Relaxed structures from a DFT study of these cases:
- an O vacancy with added H near the interface of amorphous HfO2 on monolayer WS2
- an O vacancy near the interface of amorphous HfO2 on monolayer WS2

They can include metastable forms and reference structures, such as a clean host or a free molecule. Learned potentials proposed many of the starting structures, and made any amorphous part.

A periodic cell (H9Hf46O95S32W16, charge +3), relaxed in r2SCAN+rVV10:
198
Lattice="12.6808 0 0 0 10.9819 0 0 0 19.6542" pbc="T T T"
S 1.3 1.47 1.544
S 4.444 1.475 1.534
S 7.607 1.469 1.493
S 10.816 1.474 1.522
S 6.024 4.2 1.513
S 9.219 4.188 1.504
S 12.402 4.195 1.51
S 7.612 6.949 1.476
S 10.805 6.938 1.458
S 1.305 6.956 1.496
S 4.438 6.966 1.529
S 2.889 9.722 1.509
S 6.026 9.722 1.523
S 9.214 9.726 1.479
S 12.411 9.726 1.468
S 2.869 4.206 1.554
W 9.198 0.557 3.047
W 9.204 6.04 3.032
W 12.391 6.044 3.046
W 7.619 8.781 3.038
W 10.82 8.782 3.005
W 2.878 0.547 3.104
W 12.389 0.54 3.083
W 6.038 0.556 3.089
W 1.288 3.3 3.112
W 4.458 3.297 3.107
W 7.623 3.296 3.063
W 10.803 3.306 3.081
W 2.873 6.046 3.095
W 6.041 6.042 3.066
W 1.297 8.788 3.051
W 4.459 8.793 3.086
S 7.628 1.471 4.636
S 10.758 1.451 4.62
S 6.059 4.224 4.642
S 9.205 4.229 4.625
S 12.375 4.247 4.641
S 1.28 6.966 4.63
S 4.473 6.96 4.645
S 7.636 6.963 4.606
S 10.782 6.958 4.571
S 2.868 9.684 4.647
S 6.061 9.695 4.644
S 9.225 9.669 4.55
S 12.387 9.672 4.59
S 1.283 1.454 4.666
S 4.461 1.464 4.671
S 2.88 4.226 4.684
H 0.019 1.937 6.568
H 11.299 7.94 6.645
H 8.95 9.979 6.67
H 9.004 3.455 7.146
O 12.097 2.431 7.155
O 12.054 7.841 7.238
O 11.82 10.749 7.204
H 6.24 5.425 7.434
O 9.079 10.65 7.355
Hf 10.486 1.121 7.492
O 6.735 6.253 7.568
O 3.479 6.582 7.668
O 8.972 2.838 7.901
O 5.255 3.911 7.9
O 4.262 9.872 7.888
O 1.306 4.906 8.035
O 1.885 9.981 7.977
O 2.572 2.722 8.216
O 5.123 1.155 8.3
Hf 3.464 4.697 8.26
Hf 3.059 0.675 8.435
Hf 12.55 6.193 8.386
O 11.329 4.629 8.523
Hf 12.664 9.533 8.494
Hf 3.199 8.279 8.589
O 7.548 8.904 8.557
Hf 6.57 2.626 8.69
Hf 0.545 3.095 8.828
Hf 5.986 10.211 8.828
O 1.166 7.725 8.975
O 7.5 0.674 9.233
O 0.91 1.155 9.34
Hf 7.221 6.932 9.295
O 10.445 0.676 9.393
O 9.23 6.316 9.402
O 5.248 7.975 9.521
O 10.743 8.801 9.482
Hf 9.099 9.948 9.452
O 7.502 4.404 9.62
Hf 9.634 4.286 9.728
O 3.681 5.163 10.21
O 3.185 0.262 10.339
O 12.278 6.419 10.393
O 11.374 3.064 10.498
O 0.472 9.75 10.476
O 5.988 2.516 10.565
O 1.122 3.747 10.6
O 3.001 8.198 10.681
O 5.811 10.525 10.76
O 8.479 8.432 10.888
O 8.717 2.659 10.952
Hf 10.231 7.257 11.005
O 6.437 6.176 11.114
Hf 0.874 7.917 11.215
Hf 1.202 0.558 11.283
Hf 10.387 1.505 11.326
Hf 4.552 6.917 11.252
O 8.922 10.881 11.311
Hf 7.142 1.016 11.434
O 10.341 5.216 11.434
Hf 6.823 4.138 11.646
Hf 2.872 3.995 11.794
Hf 12.306 4.639 11.817
Hf 4.089 10.199 11.907
O 1.533 5.547 12.1
O 11.67 8.154 12.136
O 12.107 0.767 12.261
O 2.078 2.146 12.355
O 4.925 4.136 12.444
O 5.167 8.528 12.452
O 2.146 10.252 12.527
Hf 8.306 9.243 12.805
O 4.658 0.639 13.025
O 6.982 2.386 13.022
O 9.342 7.338 13.027
O 8.228 4.665 13.053
O 3.775 6.478 13.118
O 1.535 7.912 13.072
O 7.171 10.823 13.176
O 9.857 1.682 13.281
O 12.421 3.51 13.44
O 10.005 9.794 13.54
O 12.219 6.094 13.702
O 2.784 4.082 13.835
Hf 1.822 6.121 14.115
Hf 11.099 7.921 14.132
Hf 11.2 0.355 14.207
O 6.069 5.922 14.235
Hf 1.415 2.519 14.313
Hf 8.606 3.012 14.321
Hf 8.102 6.266 14.442
Hf 5.038 7.693 14.35
O 7.212 8.284 14.382
Hf 1.653 9.46 14.446
Hf 5.979 0.883 14.493
Hf 4.706 4.462 14.566
O 12.292 9.591 14.555
O 1.814 0.512 14.789
O 3.603 9.07 14.87
O 4.823 2.464 15.192
O 10.047 6.154 15.19
Hf 11.616 4.769 15.286
O 12.499 1.706 15.428
O 0.988 4.573 15.446
O 1.35 7.564 15.444
O 10.258 3.239 15.489
O 7.858 4.508 15.544
O 3.529 5.926 15.514
O 7.583 1.781 15.556
O 5.755 10.308 15.695
O 10.215 0.528 15.866
O 10.001 8.691 15.908
O 2.306 2.577 16.222
O 5.301 7.803 16.375
O 12.027 6.53 16.492
O 7.9 6.92 16.497
O 5.331 4.492 16.647
Hf 7.12 8.879 16.62
O 1.688 9.648 16.723
Hf 1.329 0.685 16.842
Hf 3.954 9.493 16.892
Hf 11.267 2.063 17.122
Hf 4.287 2.427 17.178
Hf 10.205 7.099 17.169
O 8.124 10.514 17.169
O 11.855 4.065 17.255
Hf 0.858 7.729 17.343
O 3.395 0.509 17.389
Hf 1.266 3.98 17.41
Hf 7.254 5.062 17.375
Hf 10.286 10.163 17.421
O 12.101 0.098 17.484
Hf 7.797 1.539 17.544
Hf 3.856 5.994 17.519
O 1.677 5.926 17.926
O 3.127 7.907 17.858
O 5.862 1.548 17.977
O 11.633 8.447 18.007
O 0.578 2.193 18.104
O 3.308 3.998 18.108
O 7.886 3.424 18.166
O 5.713 9.411 18.171
O 9.78 1.243 18.254
O 9.198 5.652 18.276
O 8.968 8.499 18.278
O 5.73 6.103 18.547
H 5.904 10.27 18.579
H 9.575 4.869 18.696
H 5.903 6.903 19.061
H 8.825 8.324 19.214

A periodic cell (H9Hf46O95S32W16, charge +1), relaxed in r2SCAN+rVV10:
198
Lattice="12.6808 0 0 0 10.9819 0 0 0 19.6542" pbc="T T T"
S 1.272 1.603 1.517
S 4.424 1.608 1.526
S 7.589 1.602 1.507
S 10.783 1.61 1.527
S 2.85 4.343 1.549
S 6.011 4.331 1.527
S 9.195 4.32 1.527
S 12.366 4.329 1.514
S 1.279 7.084 1.498
S 4.424 7.1 1.532
S 7.595 7.081 1.493
S 10.78 7.064 1.476
S 2.866 9.853 1.504
S 6.009 9.855 1.529
S 9.192 9.856 1.488
S 12.385 9.85 1.467
W 1.276 8.921 3.047
W 10.798 8.912 3.015
W 2.842 0.69 3.093
W 6.013 0.691 3.091
W 9.179 0.688 3.061
W 12.37 0.676 3.069
W 1.26 3.424 3.095
W 4.434 3.427 3.102
W 7.602 3.425 3.082
W 10.781 3.433 3.099
W 2.852 6.179 3.093
W 6.02 6.175 3.078
W 9.185 6.171 3.055
W 12.369 6.171 3.058
W 4.435 8.93 3.086
W 7.602 8.915 3.05
S 1.248 1.593 4.648
S 7.603 1.597 4.649
S 10.755 1.574 4.64
S 9.185 4.356 4.646
S 1.265 7.099 4.63
S 4.444 7.098 4.65
S 7.612 7.099 4.621
S 10.769 7.093 4.592
S 2.841 9.835 4.645
S 9.213 9.804 4.568
S 12.373 9.81 4.588
S 4.422 1.595 4.664
S 2.85 4.349 4.675
S 6.026 4.352 4.65
S 12.363 4.362 4.654
S 6.035 9.832 4.65
H 2.406 0.888 6.572
H 11.434 8.04 6.717
H 8.915 9.994 6.768
H 8.93 3.471 7.164
H 6.227 5.449 7.333
O 12.197 7.871 7.282
O 11.693 10.604 7.261
O 11.893 2.491 7.42
O 8.864 10.689 7.439
Hf 10.533 1.129 7.507
O 6.825 6.202 7.475
O 3.36 6.483 7.6
O 8.823 2.861 7.915
O 5.224 3.931 7.862
O 5.23 1.163 8.027
O 1.237 4.738 8.032
O 4.418 9.721 7.987
O 2.005 9.784 8.016
Hf 3.22 0.566 8.228
Hf 3.41 4.617 8.268
O 11.041 4.932 8.386
Hf 12.564 6.141 8.37
O 2.668 2.619 8.47
Hf 3.252 8.136 8.641
O 7.542 8.819 8.635
Hf 0.108 9.586 8.566
Hf 6.198 10.352 8.581
Hf 6.587 2.698 8.668
Hf 0.605 2.838 8.766
O 1.214 7.626 9.078
O 7.482 0.818 9.299
O 0.723 0.874 9.287
Hf 7.135 6.837 9.28
O 10.393 0.64 9.428
O 9.13 6.347 9.499
O 5.15 7.501 9.507
O 10.765 8.755 9.536
Hf 9.152 9.899 9.504
O 7.416 4.464 9.601
Hf 9.587 4.343 9.669
O 3.611 5.098 10.209
O 3.105 0.21 10.276
O 11.287 3.102 10.401
O 12.272 6.31 10.394
O 5.91 2.539 10.531
O 5.8 10.383 10.518
O 1.05 3.557 10.623
O 0.514 9.636 10.588
O 3.067 8.147 10.76
O 8.648 2.741 10.975
Hf 10.219 7.224 11.029
O 8.523 8.453 10.955
O 6.507 6.15 11.247
Hf 0.903 7.772 11.217
Hf 1.21 0.481 11.255
Hf 10.288 1.549 11.284
Hf 4.579 6.728 11.335
O 8.83 10.91 11.314
Hf 6.933 0.944 11.416
O 10.313 5.186 11.449
Hf 6.843 4.105 11.641
Hf 2.818 3.886 11.748
Hf 12.27 4.558 11.748
Hf 4.072 10.104 11.709
O 1.532 5.494 12.061
O 12.066 0.787 12.2
O 11.703 8.058 12.153
O 2.094 2.052 12.395
O 4.893 4.248 12.404
O 5.199 8.486 12.408
O 2.236 10.251 12.562
O 4.902 0.61 12.693
Hf 8.336 9.254 12.82
O 6.937 2.385 13.016
O 8.213 4.652 13.091
O 9.355 7.322 13.069
O 1.557 7.872 13.084
O 7.217 10.816 13.22
O 9.84 1.682 13.278
O 3.783 6.485 13.295
O 12.408 3.486 13.426
O 10.061 9.779 13.499
O 2.754 4.051 13.789
O 12.242 6.072 13.758
Hf 11.214 0.354 14.145
Hf 1.794 6.075 14.122
Hf 11.128 7.894 14.123
Hf 1.406 2.491 14.306
Hf 8.579 2.98 14.299
O 6.056 5.953 14.323
Hf 5.095 7.779 14.331
Hf 5.935 0.871 14.43
O 7.244 8.285 14.412
Hf 1.666 9.427 14.427
Hf 8.105 6.248 14.457
O 12.312 9.585 14.538
Hf 4.663 4.501 14.557
O 1.827 0.479 14.804
O 3.588 9.031 14.911
O 4.765 2.444 15.12
O 10.049 6.126 15.214
Hf 11.599 4.728 15.288
O 12.497 1.67 15.412
O 0.962 4.507 15.448
O 7.528 1.747 15.52
O 10.234 3.2 15.49
O 1.333 7.526 15.459
O 7.867 4.484 15.561
O 3.399 5.741 15.628
O 5.728 10.271 15.624
O 10.221 0.492 15.826
O 10.018 8.661 15.898
O 2.303 2.543 16.221
O 5.291 7.788 16.383
O 7.9 6.907 16.523
O 12.026 6.457 16.551
Hf 7.102 8.857 16.611
O 5.326 4.424 16.657
Hf 1.329 0.644 16.837
O 1.682 9.607 16.751
Hf 3.927 9.44 16.913
Hf 11.256 2.02 17.095
Hf 4.279 2.402 17.14
O 8.113 10.489 17.136
Hf 10.206 7.074 17.174
O 11.839 4.009 17.258
O 3.391 0.475 17.384
Hf 1.251 3.935 17.408
Hf 7.247 5.029 17.374
Hf 0.855 7.677 17.359
Hf 10.286 10.136 17.384
O 12.093 0.066 17.474
Hf 7.785 1.514 17.5
Hf 3.821 5.913 17.567
O 5.854 1.502 17.938
O 3.111 7.846 17.879
O 1.657 5.865 17.986
O 11.642 8.424 18
O 0.572 2.149 18.096
O 3.296 3.92 18.142
O 9.763 1.21 18.222
O 7.868 3.388 18.167
O 5.7 9.438 18.158
O 9.195 5.622 18.279
O 8.99 8.496 18.29
H 5.874 10.32 18.523
O 5.719 6.059 18.554
H 9.579 4.84 18.692
H 5.89 6.842 19.092
H 8.865 8.339 19.231

A periodic cell (H9Hf46O95S32W16, charge +3), relaxed in r2SCAN+rVV10:
198
Lattice="12.6808 0 0 0 10.9819 0 0 0 19.6542" pbc="T T T"
S 7.749 1.453 1.506
S 10.967 1.457 1.531
S 6.164 4.191 1.531
S 9.367 4.172 1.509
S 12.556 4.179 1.53
S 1.453 6.94 1.525
S 7.751 6.938 1.494
S 10.956 6.922 1.473
S 3.034 9.711 1.538
S 6.173 9.71 1.544
S 9.367 9.709 1.49
S 12.564 9.709 1.489
S 1.449 1.461 1.563
S 4.587 1.466 1.563
S 3.016 4.198 1.588
S 4.578 6.961 1.568
W 9.35 6.023 3.041
W 10.968 8.767 3.021
W 3.017 0.54 3.131
W 6.187 0.545 3.109
W 9.35 0.543 3.057
W 12.54 0.528 3.102
W 1.434 3.281 3.142
W 4.607 3.289 3.134
W 7.77 3.284 3.072
W 10.951 3.29 3.092
W 3.015 6.034 3.13
W 6.189 6.029 3.087
W 12.537 6.024 3.069
W 1.443 8.774 3.078
W 4.606 8.789 3.115
W 7.771 8.771 3.057
S 10.912 1.443 4.635
S 7.783 1.462 4.646
S 9.353 4.212 4.633
S 7.789 6.949 4.623
S 10.921 6.938 4.58
S 9.38 9.662 4.571
S 12.531 9.661 4.612
S 1.421 1.439 4.701
S 4.608 1.452 4.693
S 3.023 4.212 4.716
S 6.217 4.211 4.661
S 12.514 4.221 4.667
S 1.415 6.954 4.66
S 4.623 6.952 4.668
S 3.01 9.677 4.674
S 6.216 9.687 4.667
H 11.242 7.941 6.669
H 8.843 10.027 6.706
H 5.834 6.607 7.039
H 8.892 3.415 7.173
O 12.015 7.837 7.239
O 11.811 10.709 7.197
H 4.718 2.912 7.252
O 11.915 2.548 7.375
O 9.042 10.684 7.382
Hf 10.567 1.165 7.475
O 3.45 6.624 7.625
O 5.112 3.687 7.694
O 6.453 6.23 7.674
O 8.846 2.812 7.937
O 4.21 9.865 7.876
O 1.274 4.887 8.002
O 1.84 9.931 7.979
O 2.595 2.682 8.098
Hf 3.344 4.767 8.208
O 5.106 1.145 8.267
Hf 3.013 0.625 8.418
O 11.041 4.882 8.435
Hf 12.479 6.176 8.366
O 7.468 8.935 8.532
Hf 12.598 9.507 8.503
Hf 3.124 8.299 8.614
Hf 6.653 2.548 8.749
Hf 0.601 2.973 8.692
Hf 5.918 10.216 8.851
O 1.113 7.701 8.983
O 7.448 0.686 9.247
O 0.963 1.091 9.313
Hf 7.108 7.003 9.325
O 10.433 0.644 9.401
O 9.039 6.341 9.441
Hf 9.059 9.976 9.425
O 10.67 8.774 9.47
O 7.362 4.376 9.587
O 5.164 8.04 9.554
Hf 9.526 4.326 9.684
O 3.609 5.156 10.136
O 3.172 0.215 10.325
O 11.242 3.122 10.446
O 12.198 6.403 10.374
O 1.025 3.722 10.529
O 0.414 9.729 10.488
O 5.918 2.491 10.571
O 2.921 8.173 10.698
O 5.794 10.524 10.793
O 8.599 2.644 10.924
O 8.379 8.454 10.872
Hf 10.135 7.264 10.99
O 6.346 6.183 11.114
Hf 0.793 7.879 11.21
Hf 1.153 0.527 11.283
Hf 10.318 1.532 11.28
Hf 4.464 6.914 11.284
O 8.854 10.89 11.303
O 10.248 5.235 11.41
Hf 7.089 1.027 11.488
Hf 6.727 4.143 11.635
Hf 2.763 3.988 11.745
Hf 12.215 4.619 11.737
Hf 4.054 10.201 11.918
O 1.454 5.558 12.046
O 11.588 8.143 12.12
O 12.045 0.793 12.223
O 2.01 2.144 12.327
O 4.817 4.17 12.394
O 5.11 8.519 12.456
O 2.11 10.263 12.534
Hf 8.231 9.253 12.794
O 4.627 0.648 13.022
O 6.887 2.417 13.04
O 8.144 4.676 13.034
O 9.256 7.353 13.014
O 3.689 6.498 13.129
O 1.455 7.923 13.065
O 9.78 1.701 13.249
O 7.139 10.85 13.228
O 12.358 3.533 13.396
O 9.938 9.801 13.517
O 12.161 6.119 13.708
O 2.692 4.094 13.791
Hf 1.725 6.123 14.093
Hf 11.026 7.934 14.114
Hf 11.119 0.37 14.175
O 5.987 5.919 14.221
Hf 1.335 2.531 14.29
Hf 8.534 3.028 14.309
Hf 8.024 6.276 14.43
Hf 4.968 7.698 14.364
O 7.13 8.289 14.381
Hf 1.583 9.465 14.441
Hf 5.911 0.893 14.523
Hf 4.612 4.469 14.545
O 12.221 9.605 14.531
O 1.739 0.522 14.774
O 3.536 9.08 14.868
O 4.738 2.476 15.178
O 9.972 6.17 15.172
Hf 11.542 4.785 15.267
O 12.422 1.723 15.401
O 0.911 4.577 15.429
O 1.287 7.568 15.437
O 10.19 3.252 15.467
O 7.793 4.522 15.534
O 3.441 5.915 15.508
O 7.517 1.802 15.559
O 5.675 10.31 15.711
O 10.145 0.538 15.842
O 9.923 8.703 15.894
O 2.231 2.591 16.202
O 5.225 7.8 16.383
O 11.951 6.54 16.485
O 7.825 6.927 16.489
O 5.256 4.498 16.629
Hf 7.048 8.885 16.631
O 1.616 9.658 16.712
Hf 1.257 0.697 16.824
Hf 3.879 9.503 16.896
Hf 11.196 2.074 17.1
Hf 4.21 2.445 17.168
O 11.779 4.075 17.238
Hf 10.128 7.112 17.156
O 8.051 10.528 17.153
Hf 0.783 7.737 17.332
O 3.32 0.522 17.381
Hf 1.188 3.99 17.395
Hf 7.183 5.068 17.365
Hf 10.215 10.175 17.403
O 12.031 0.108 17.457
Hf 7.729 1.552 17.545
Hf 3.78 6 17.509
O 1.598 5.935 17.915
O 3.05 7.913 17.855
O 5.789 1.569 17.96
O 11.553 8.462 17.993
O 0.503 2.201 18.087
O 3.229 4.008 18.1
O 9.717 1.249 18.24
O 7.826 3.436 18.16
O 5.637 9.41 18.183
O 9.124 5.669 18.271
O 8.883 8.514 18.267
O 5.657 6.091 18.542
H 5.831 10.262 18.602
H 9.503 4.891 18.699
H 5.824 6.879 19.075
H 8.747 8.333 19.203

A periodic cell (H9Hf46O95S32W16, charge +2, net moment 1 μB), relaxed in r2SCAN+rVV10:
198
Lattice="12.6808 0 0 0 10.9819 0 0 0 19.6542" pbc="T T T"
S 7.739 1.48 1.471
S 9.381 4.174 1.524
S 1.467 6.943 1.539
S 10.967 6.926 1.483
S 7.763 6.952 1.503
S 9.385 9.72 1.509
S 12.588 9.714 1.5
S 10.962 1.441 1.57
S 1.469 1.475 1.566
S 4.599 1.472 1.591
S 3.026 4.204 1.609
S 6.174 4.2 1.554
S 12.565 4.177 1.55
S 4.594 6.977 1.583
S 3.052 9.721 1.557
S 6.186 9.728 1.561
W 11.002 8.769 3.031
W 12.589 0.529 3.113
W 6.232 0.575 3.127
W 9.269 0.579 3.075
W 7.781 3.274 3.088
W 10.957 3.293 3.112
W 3.034 6.046 3.146
W 6.202 6.046 3.103
W 9.359 6.031 3.051
W 12.543 6.027 3.082
W 1.458 8.779 3.09
W 4.621 8.803 3.133
W 7.783 8.781 3.07
W 3.011 0.552 3.151
W 1.443 3.282 3.163
W 4.614 3.299 3.155
S 10.905 1.43 4.645
S 10.931 6.944 4.591
S 7.806 6.964 4.637
S 9.4 9.672 4.576
S 12.555 9.667 4.621
S 1.437 1.452 4.739
S 4.622 1.458 4.71
S 7.779 1.498 4.72
S 3.033 4.225 4.737
S 6.234 4.223 4.67
S 9.364 4.218 4.651
S 12.521 4.226 4.682
S 1.427 6.958 4.673
S 4.639 6.966 4.688
S 3.024 9.681 4.689
S 6.232 9.7 4.685
H 11.312 7.991 6.606
H 8.87 10 6.699
H 4.872 3.153 6.988
H 8.883 3.392 7.153
H 6.254 5.479 7.186
O 12.035 7.88 7.237
O 11.829 10.731 7.202
Hf 10.552 1.163 7.422
O 11.875 2.572 7.408
O 9.051 10.644 7.396
O 6.563 6.304 7.571
O 3.393 6.601 7.638
O 5.155 3.785 7.674
O 8.837 2.824 7.945
O 4.219 9.873 7.886
O 1.23 4.876 8.03
O 1.854 9.936 7.983
O 2.581 2.689 8.127
Hf 3.294 4.751 8.215
O 5.115 1.161 8.262
Hf 12.459 6.202 8.35
Hf 3.025 0.637 8.405
O 11 4.933 8.408
Hf 12.613 9.536 8.511
Hf 3.128 8.294 8.6
O 7.48 8.922 8.56
Hf 6.649 2.525 8.743
Hf 0.565 2.963 8.72
Hf 5.937 10.214 8.829
O 1.109 7.712 8.993
O 7.457 0.685 9.243
O 0.946 1.074 9.307
Hf 7.09 6.98 9.281
O 10.423 0.653 9.381
Hf 9.08 9.97 9.431
O 9.026 6.348 9.467
O 5.158 8.009 9.534
O 10.69 8.77 9.482
O 7.34 4.384 9.566
Hf 9.517 4.34 9.659
O 3.611 5.144 10.137
O 3.177 0.241 10.319
O 11.262 3.132 10.404
O 12.202 6.395 10.368
O 0.427 9.733 10.505
O 5.921 2.488 10.568
O 1.037 3.699 10.556
O 2.93 8.181 10.69
O 5.801 10.513 10.771
O 8.6 2.662 10.911
O 8.412 8.471 10.896
Hf 10.139 7.26 10.998
O 6.349 6.184 11.101
Hf 0.799 7.875 11.203
Hf 1.164 0.536 11.28
Hf 10.32 1.546 11.251
Hf 4.47 6.917 11.275
O 8.861 10.909 11.303
O 10.255 5.224 11.406
Hf 7.087 1.021 11.487
Hf 6.737 4.145 11.626
Hf 12.223 4.621 11.731
Hf 2.773 3.988 11.751
Hf 4.061 10.209 11.901
O 1.462 5.565 12.042
O 11.603 8.135 12.122
O 12.049 0.813 12.201
O 2.034 2.14 12.342
O 4.831 4.168 12.395
O 5.111 8.524 12.448
O 2.129 10.277 12.536
Hf 8.249 9.258 12.801
O 4.663 0.652 12.997
O 6.902 2.417 13.035
O 8.146 4.682 13.031
O 9.273 7.354 13.026
O 3.701 6.497 13.127
O 1.473 7.931 13.059
O 9.791 1.717 13.232
O 7.151 10.851 13.23
O 12.371 3.539 13.393
O 9.959 9.808 13.509
O 12.174 6.124 13.714
O 2.7 4.105 13.794
Hf 1.733 6.132 14.091
Hf 11.043 7.94 14.119
Hf 11.129 0.387 14.158
O 5.997 5.928 14.219
Hf 1.347 2.538 14.293
Hf 8.542 3.03 14.306
Hf 8.035 6.28 14.432
Hf 4.979 7.706 14.36
O 7.138 8.291 14.379
Hf 1.595 9.473 14.437
Hf 5.923 0.898 14.526
Hf 4.622 4.48 14.545
O 12.236 9.621 14.518
O 1.754 0.528 14.775
O 3.545 9.083 14.87
O 4.742 2.479 15.168
O 9.983 6.17 15.178
Hf 11.552 4.79 15.27
O 12.433 1.729 15.392
O 0.921 4.584 15.431
O 1.284 7.577 15.434
O 10.201 3.254 15.459
O 7.801 4.527 15.53
O 3.448 5.925 15.507
O 7.526 1.806 15.56
O 5.679 10.313 15.708
O 10.159 0.541 15.825
O 9.942 8.702 15.885
O 2.239 2.599 16.202
O 5.232 7.804 16.378
O 11.96 6.54 16.495
O 7.838 6.931 16.489
O 5.266 4.503 16.617
Hf 7.053 8.883 16.644
O 1.627 9.663 16.709
Hf 1.268 0.703 16.822
Hf 3.888 9.511 16.897
Hf 11.205 2.076 17.095
O 8.061 10.531 17.125
Hf 4.216 2.455 17.164
O 11.787 4.076 17.234
Hf 10.139 7.118 17.163
Hf 0.793 7.744 17.335
O 12.042 0.111 17.442
O 3.329 0.528 17.373
Hf 1.195 3.996 17.399
Hf 7.198 5.07 17.367
Hf 10.225 10.182 17.394
Hf 3.79 6.008 17.511
Hf 7.734 1.549 17.557
O 3.056 7.919 17.847
O 5.792 1.581 17.947
O 1.608 5.942 17.91
O 11.563 8.472 17.985
O 0.509 2.204 18.077
O 7.85 3.435 18.138
O 3.237 4.018 18.093
O 9.728 1.241 18.223
O 5.643 9.402 18.183
O 9.13 5.673 18.268
O 8.893 8.529 18.26
O 5.666 6.071 18.536
H 9.502 4.922 18.749
H 5.836 10.216 18.67
H 5.825 6.769 19.185
H 8.779 8.406 19.211

A periodic cell (H9Hf46O95S32W16, charge +2, net moment 1 μB), relaxed in r2SCAN+rVV10:
198
Lattice="12.6808 0 0 0 10.9819 0 0 0 19.6542" pbc="T T T"
S 7.61 1.454 1.458
S 9.251 4.147 1.517
S 6.05 4.167 1.535
S 12.432 4.151 1.53
S 1.341 6.917 1.517
S 7.643 6.921 1.49
S 10.839 6.9 1.47
S 2.928 9.688 1.535
S 6.062 9.695 1.544
S 9.26 9.694 1.507
S 12.462 9.684 1.487
S 1.34 1.441 1.552
S 4.472 1.438 1.567
S 10.832 1.409 1.563
S 2.9 4.171 1.581
S 4.472 6.939 1.556
W 9.235 6.005 3.043
W 10.883 8.736 3.023
W 2.893 0.517 3.131
W 6.098 0.542 3.11
W 12.461 0.493 3.098
W 9.128 0.558 3.066
W 7.648 3.246 3.079
W 1.318 3.26 3.136
W 4.487 3.266 3.133
W 10.83 3.265 3.098
W 2.909 6.011 3.119
W 6.077 6.01 3.085
W 12.418 6.004 3.062
W 1.336 8.749 3.073
W 7.654 8.749 3.056
W 4.497 8.767 3.11
S 10.768 1.398 4.631
S 9.236 4.19 4.64
S 7.674 6.932 4.623
S 10.811 6.916 4.587
S 9.27 9.641 4.559
S 12.435 9.635 4.609
S 1.316 1.427 4.711
S 4.493 1.428 4.691
S 7.638 1.468 4.712
S 2.911 4.193 4.71
S 6.094 4.191 4.66
S 12.4 4.209 4.655
S 1.31 6.925 4.652
S 4.513 6.93 4.664
S 2.906 9.647 4.671
S 6.102 9.668 4.667
H 12.667 1.994 6.54
H 11.318 7.956 6.595
H 8.939 9.983 6.643
H 8.971 3.457 7.133
O 12.067 2.451 7.162
O 12.03 7.862 7.243
O 11.797 10.765 7.211
Hf 10.45 1.135 7.438
H 6.21 5.449 7.409
O 9.059 10.637 7.35
O 6.696 6.275 7.57
O 3.449 6.601 7.666
O 8.948 2.868 7.911
O 5.227 3.929 7.899
O 4.235 9.89 7.888
O 1.279 4.917 8.029
O 1.859 9.994 7.982
O 2.546 2.74 8.226
Hf 3.436 4.714 8.243
O 5.094 1.176 8.296
Hf 3.033 0.693 8.422
Hf 12.526 6.209 8.372
O 11.299 4.657 8.516
Hf 12.636 9.549 8.489
Hf 3.172 8.297 8.586
O 7.516 8.919 8.56
Hf 6.546 2.646 8.673
Hf 0.517 3.107 8.82
Hf 5.963 10.236 8.813
O 1.143 7.735 8.979
O 7.472 0.694 9.22
O 0.883 1.171 9.337
Hf 7.189 6.95 9.291
O 10.398 0.71 9.365
O 9.199 6.336 9.395
Hf 9.076 9.971 9.435
O 5.215 7.985 9.52
O 10.718 8.823 9.485
O 7.469 4.429 9.615
Hf 9.603 4.306 9.709
O 3.649 5.183 10.2
O 3.158 0.281 10.33
O 12.246 6.436 10.383
O 11.344 3.088 10.488
O 0.448 9.764 10.475
O 5.964 2.535 10.553
O 1.089 3.768 10.596
O 2.975 8.219 10.681
O 5.787 10.542 10.748
O 8.686 2.68 10.941
O 8.453 8.451 10.884
Hf 10.202 7.276 10.996
O 6.409 6.196 11.115
Hf 4.523 6.931 11.247
Hf 0.846 7.929 11.207
Hf 1.177 0.573 11.275
Hf 10.357 1.523 11.299
O 8.891 10.9 11.298
Hf 7.114 1.035 11.422
O 10.31 5.235 11.426
Hf 6.795 4.156 11.637
Hf 2.838 4.018 11.782
Hf 12.272 4.66 11.805
Hf 4.063 10.216 11.894
O 1.501 5.575 12.091
O 11.643 8.167 12.13
O 12.077 0.79 12.242
O 2.051 2.166 12.346
O 4.894 4.158 12.433
O 5.141 8.547 12.445
O 2.124 10.274 12.524
Hf 8.277 9.262 12.796
O 4.636 0.651 13.016
O 6.953 2.405 13.014
O 8.198 4.683 13.046
O 9.314 7.357 13.022
O 3.747 6.5 13.117
O 1.508 7.934 13.067
O 7.146 10.844 13.17
O 9.827 1.704 13.262
O 12.396 3.533 13.429
O 9.977 9.815 13.525
O 12.192 6.117 13.703
O 2.751 4.107 13.823
Hf 1.79 6.144 14.11
Hf 11.069 7.944 14.126
Hf 11.169 0.381 14.19
O 6.04 5.944 14.228
Hf 1.385 2.542 14.303
Hf 8.575 3.028 14.316
Hf 5.014 7.718 14.345
Hf 8.075 6.286 14.437
O 7.184 8.302 14.375
Hf 1.624 9.481 14.44
Hf 5.952 0.901 14.489
O 12.264 9.617 14.537
Hf 4.674 4.487 14.557
O 1.786 0.534 14.779
O 3.571 9.084 14.867
O 4.791 2.485 15.175
O 10.02 6.177 15.186
Hf 11.586 4.792 15.285
O 12.469 1.728 15.413
O 0.958 4.595 15.44
O 1.307 7.586 15.439
O 10.232 3.259 15.475
O 7.831 4.529 15.534
O 3.494 5.946 15.511
O 7.553 1.801 15.555
O 5.723 10.321 15.684
O 10.187 0.548 15.848
O 9.98 8.708 15.896
O 2.275 2.6 16.211
O 5.27 7.819 16.37
O 11.995 6.542 16.505
O 7.875 6.94 16.491
O 5.303 4.514 16.629
Hf 7.087 8.894 16.63
O 1.657 9.669 16.714
Hf 1.3 0.707 16.832
Hf 3.924 9.515 16.889
Hf 11.238 2.081 17.112
O 8.094 10.535 17.139
Hf 4.256 2.454 17.165
O 11.825 4.079 17.246
Hf 10.175 7.123 17.173
Hf 0.828 7.75 17.343
O 3.365 0.531 17.372
Hf 1.236 4 17.406
Hf 7.232 5.079 17.371
Hf 10.256 10.187 17.409
O 12.074 0.117 17.463
Hf 3.828 6.016 17.517
Hf 7.763 1.553 17.552
O 3.093 7.928 17.847
O 1.649 5.947 17.916
O 5.825 1.575 17.957
O 11.601 8.474 17.996
O 0.549 2.21 18.089
O 7.869 3.439 18.143
O 3.278 4.022 18.094
O 9.754 1.252 18.235
O 5.678 9.429 18.166
O 9.167 5.67 18.268
O 8.934 8.528 18.266
O 5.703 6.095 18.537
H 5.866 10.262 18.624
H 9.536 4.916 18.744
H 5.875 6.805 19.169
H 8.816 8.431 19.22
